DFT results

| Compound | Space group | Theory | Remark | Result |
|---|---|---|---|---|
| cubic cesium lead bromide (100) with a hexagonal SrAg5(10-10) overlayer | - | r2SCAN+rVV10 | this method failed a lab check: work of separation | interfacial work of separation 1.14 J/m^2 |
| ZrTi2Sb | P42/mmc | r²SCAN | - | formation energy -0.41 eV per atom |
| PtSSe on WS2 | - | r2SCAN+rVV10 | - | interfacial binding energy (Eb) 16.1 meV/Å²; vertical distance between the layers 3.51 Å; interface dipole (ID) 0.000784 eV |
| gallium nitride with an a-P0.8In0.2O2.3 overlayer | - | r2SCAN with hybrid band edges | a learned potential made the glass | valence band offset (hole barrier) 1.37 eV |
| hexagonal molybdenum diselenide (0001) with a fcc copper(111) overlayer | - | r2SCAN+rVV10 | this method failed a lab check: work of separation | interfacial work of separation 0.935 J/m^2 |
| cubic magnesium aluminate (100)/chalcopyrite magnesium germanium arsenide (100) | - | r2SCAN+rVV10 with HSE06 band edges | - | valence band discontinuity ΔEv (positive if higher in the film) -3.79 eV; conduction band discontinuity ΔEc (positive if higher in the film) 1.97 eV |
| hexagonal molybdenum ditelluride (0001)/cubic silicon(111) | - | r2SCAN+rVV10 with HSE06 band edges | - | valence band discontinuity ΔEv (positive if higher in the film) -0.0690 eV; conduction band discontinuity ΔEc (positive if higher in the film) 0.0238 eV |
| I4/mcm W5Si3(110) on Fm-3m BaF2(110) | - | r2SCAN+rVV10 | - | minimum distance across the interface d_min 2.02 Å; dipole-induced potential shift at the interface 2.36 eV |